vdW-DF-cx predicts that trigonal GeIn3SbS7 (space group P3m1, #156) (remark: doubtful: it includes the strain energy of another functional's geometry) has a formation energy of -0.6 eV/atom.

GGA-PBE gives monoclinic Ni4GeSi3 (space group Pm, #6) a density of states within about 0.2 eV of the Fermi level of 0.276 states/eV per atom.

HSE06@PBE gives YAlO3 (space group R-3) (at 2 GPa) a theoretical band gap of 6.7 eV.

PET-OMat-S (machine-learned potential) gives rhombohedral Hg2Mg5S6Te (space group R3m, #160) a volume of 26 Å³/atom.